First-principles data

At the r2SCAN meta-GGA level, tetragonal TlInHfF6 (space group P4_2nm) shows an average Tl Bader charge of 0.90 e, an average In Bader charge of 0.95 e, an average Hf Bader charge of 2.91 e and an average F Bader charge of -0.79 e.
At the r2SCAN meta-GGA level, MgRhZn (space group Imma) shows an average Mg Bader charge of 1.57 e, an average Rh Bader charge of -1.49 e and an average Zn Bader charge of -0.08 e.
According to r2SCAN meta-GGA, SrAlTaO$_{5}$ (space group C2/c, monoclinic) has an average Sr Bader charge of 1.65 e, an average Al Bader charge of 2.56 e, an average Ta Bader charge of 3.07 e and an average O Bader charge of -1.46 e.
At the r2SCAN meta-GGA level, PdCuAu2 (space group P4/mmm) shows an average Pd Bader charge of -0.03 e, an average Cu Bader charge of 0.41 e and an average Au Bader charge of -0.19 e.
At the r2SCAN meta-GGA level, Ni5AlB2 (space group Immm) shows an average Ni Bader charge of -0.26 e, an average Al Bader charge of 1.71 e and an average B Bader charge of -0.20 e.
At the r2SCAN+rVV10 level, C$_{12}$H$_{16}$Cl$_{4}$N$_{2}$O$_{6}$Pd (space group P-1, triclinic) shows an average N Bader charge of -1.35 e, an average H Bader charge of 0.38 e, an average Pd Bader charge of 0.67 e, an average C Bader charge of 0.47 e, an average O Bader charge of -1.25 e and an average Cl Bader charge of -0.56 e.
At the r2SCAN meta-GGA level, LuBi(BO$_{3}$)$_{2}$ (space group R-3, rhombohedral) shows an average Lu Bader charge of 2.29 e, an average Bi Bader charge of 2.08 e, an average B Bader charge of 2.41 e and an average O Bader charge of -1.53 e.
At the r2SCAN meta-GGA level, LiZnP (space group F-43m, cubic) shows an average Li Bader charge of 0.87 e, an average Zn Bader charge of 0.57 e and an average P Bader charge of -1.43 e.
At the r2SCAN meta-GGA level, Sc$_{8}$Cu$_{2}$Ga (space group C2/m, monoclinic) shows an average Cu Bader charge of -1.66 e and an average Ga Bader charge of -2.28 e.
At the r2SCAN meta-GGA level, Y6C3OS2 (space group C2/m) shows an average Y Bader charge of 1.88 e, an average C Bader charge of -2.27 e, an average O Bader charge of -1.53 e and an average S Bader charge of -1.48 e.
At the r2SCAN meta-GGA level, ZrPd8Zn2 (space group C2/m) shows an average Zr Bader charge of 1.83 e, an average Pd Bader charge of -0.36 e and an average Zn Bader charge of 0.51 e.
According to r2SCAN meta-GGA, Na$_{3}$Fe$_{2}$S$_{4}$ (space group Pnma, orthorhombic) has an average Na Bader charge of 0.87 e, an average Fe Bader charge of 1.07 e and an average S Bader charge of -1.19 e.
At the r2SCAN+rVV10 level, TlYTe$_{2}$ (space group R-3m, rhombohedral) shows an average Tl Bader charge of 0.50 e, an average Y Bader charge of 1.85 e and an average Te Bader charge of -1.18 e.
According to r2SCAN meta-GGA, Li3RhO4 (space group C2/m) has an average Li Bader charge of 0.90 e, an average Rh Bader charge of 1.77 e and an average O Bader charge of -1.12 e.
At the r2SCAN meta-GGA level, TiTaNiPd (space group P4mm, tetragonal) shows an average Ti Bader charge of 1.26 e, an average Ta Bader charge of 0.32 e, an average Ni Bader charge of -0.62 e and an average Pd Bader charge of -0.96 e.
At the r2SCAN meta-GGA level, Pd$_{3}$Pt$_{2}$Zn (space group Cmmm, orthorhombic) shows an average Pd Bader charge of -0.02 e, an average Pt Bader charge of -0.31 e and an average Zn Bader charge of 0.68 e.
At the r2SCAN meta-GGA level, Tl$_{4}$CaCd$_{3}$F$_{12}$ (space group Im-3m, cubic) shows an average Tl Bader charge of 0.88 e, an average Ca Bader charge of 1.66 e, an average Cd Bader charge of 1.50 e and an average F Bader charge of -0.81 e.
According to r2SCAN+rVV10, K$_{2}$RuONI$_{5}$ (space group Pnma, orthorhombic) has an average K Bader charge of 0.85 e, an average Ru Bader charge of 0.83 e, an average O Bader charge of -0.40 e, an average N Bader charge of 0.17 e and an average I Bader charge of -0.46 e.
At the r2SCAN meta-GGA level, Ca$_{2}$LaAl (space group P4mm, tetragonal) shows an average Ca Bader charge of 0.93 e, an average La Bader charge of 0.05 e and an average Al Bader charge of -1.90 e.
According to r2SCAN+rVV10, K$_{3}$Cr$_{2}$P$_{3}$S$_{12}$ (space group P2$_{1}$/c, monoclinic) has an average K Bader charge of 0.85 e, an average Cr Bader charge of 1.41 e, an average P Bader charge of 1.65 e and an average S Bader charge of -0.86 e.
According to r2SCAN meta-GGA, CsZnPdF5 (space group Imma) has an average Cs Bader charge of 0.94 e, an average Zn Bader charge of 1.53 e, an average Pd Bader charge of 1.10 e and an average F Bader charge of -0.71 e.
According to r2SCAN meta-GGA, U$_{3}$Si$_{2}$ (space group P4/mbm, tetragonal) has an average U Bader charge of 0.82 e and an average Si Bader charge of -1.22 e.
According to r2SCAN meta-GGA, HfVInC (space group P6$_{3}$mc, hexagonal) has an average Hf Bader charge of 1.54 e, an average V Bader charge of 1.21 e, an average In Bader charge of -0.70 e and an average C Bader charge of -2.05 e.
At the r2SCAN+rVV10 level, FeTaTe$_{4}$ (space group Pmn2$_{1}$, orthorhombic) shows an average Fe Bader charge of 0.29 e, an average Ta Bader charge of 1.34 e and an average Te Bader charge of -0.41 e.
At the r2SCAN meta-GGA level, Ba$_{2}$Pt$_{3}$SbO$_{12}$ (space group R-3m, rhombohedral) shows an average Ba Bader charge of 1.71 e, an average Pt Bader charge of 1.86 e, an average Sb Bader charge of 3.05 e and an average O Bader charge of -1.00 e.
At the r2SCAN+U level, NiAlIrO$_{6}$ (space group P-31c, trigonal) shows an average Ni Bader charge of 1.46 e, an average Al Bader charge of 2.59 e, an average Ir Bader charge of 2.36 e and an average O Bader charge of -1.07 e.
At the r2SCAN+rVV10 level, C$_{18}$H$_{17}$NO (space group P-1, triclinic) shows an average C Bader charge of 0.09 e, an average H Bader charge of 0.06 e, an average O Bader charge of -1.23 e and an average N Bader charge of -1.30 e.
At the r2SCAN meta-GGA level, Pd$_{2}$CuAg$_{6}$ (space group C2/m, monoclinic) shows an average Pd Bader charge of -0.17 e, an average Cu Bader charge of 0.15 e and an average Ag Bader charge of 0.03 e.
According to r2SCAN meta-GGA, Fe$_{9}$Rh$_{3}$B$_{4}$ (space group Pm, monoclinic) has an average Fe Bader charge of 0.42 e, an average Rh Bader charge of -0.43 e and an average B Bader charge of -0.61 e.
At the r2SCAN meta-GGA level, TeO$_{3}$ (space group Pna2$_{1}$, orthorhombic) shows an average Te Bader charge of 3.49 e and an average O Bader charge of -1.16 e.
According to r2SCAN meta-GGA, La5Pd2In (space group I4/mcm) has an average La Bader charge of 1.06 e, an average Pd Bader charge of -1.70 e and an average In Bader charge of -1.89 e.
At the r2SCAN meta-GGA level, YZn$_{11}$Ge (space group C2/m, monoclinic) shows an average Y Bader charge of 1.61 e, an average Zn Bader charge of -0.09 e and an average Ge Bader charge of -0.60 e.